Computed values

Crystal	Space group	System	Theory	Remark	Result
Zn2SnAs3	Cm	Cm order	DFT (r2SCAN)	-	formation energy from the elements -0.2 eV per atom
Ge2C3	C2/m	-	DFT-PBEsol	-	computed band gap 0.2 eV
hexagonal GaP2Zr6	P-62m, no. 189	-	hybrid DFT (HSE06)	-	cell volume per atom 19 Å³/atom
ZrSe2O6	P-3m1	-	HSE06+D3	doubtful: it relaxed to a cell whose proportions differ from the given one's by over 8%	cell volume per atom 17 Å³/atom
Ni8Bi2P	Immm	-	PET-OMat-S (machine-learned potential)	without LO-TO splitting	ω_max(Γ) 368 cm^-1
trigonal PbSiTa4V6	P-3m1, no. 164	-	MS2	-	DOS within ~0.4 eV of EF 1.053 states/eV per atom
Fe14CoNi	I4/mmm	+2% biaxial strain in the (001) plane	DFT-PBEsol	-	cell length a 5.710 angstrom; unit-cell parameter c 10.99 angstrom; volumetric mass density 8.334 g/cm^3; average nearest-neighbor distance 2.436 angstrom; shortest Ni–neighbor distance in the first coordination shell 2.457 angstrom; distance from nickel to the furthest atom in its first coordination sphere 2.457 angstrom
orthorhombic B2Ni2Y	Fddd, no. 70	uniaxial strain ∥ [001]: -1%	DFT (r2SCAN)	-	distance from yttrium to the furthest atom in its first coordination sphere 3.548 angstrom; ⟨ε⊥⟩ 0.410 %